{"compound": "aluminum nitride AlN", "system": "gallium-zinc pair (Ga_{Al}–Zn_{Al}), charge 0, spin 1/2, about Cs symmetry, nucleus: N with 4 Al at 1.89 to 1.90 Å, 2.92 Å from the atom with the most spin, mean of 2 alike", "method": "r2SCAN on HSE06 geometries", "CQ(¹⁴N) [MHz]": 0.26, "Voronoi atomic spin population ρ [electrons]": 0.046}